First-principles data

Within HSE06, interstitial hydrogen in low-density amorphous InGaZnO$_{4}$ (5.53 g/cm³) (168-atom model no. 3) (remark: a learned potential made the glass; not checked against measurements; the RPA puts such levels lower in energy) is found to have an E$_{CBM}$ − ε(+1/-1) for the lowest-energy site at each q (hydride only at q = -1) of -0.80 eV and a trap depth below E$_{C}$ of the (+1/-1) level, with the energetically preferred site taken for each charge of -0.50 eV.
Within HISS, N occupying the oxygen site in amorphous 1:2:1 In-Ga-Zn oxide (local environment of the original O: Ga–O 1.95 and 1.98 Å, Zn–O 2.03 Å, In–O 2.16 Å) (remark: a learned potential made the glass; not checked against measurements, and a related check on crystals missed; one site in one model) is found to have a (+1/-1) charge transition level below the CBM of 1.44 eV and a (+1/-1) charge transition level above the VBM of 2.33 eV.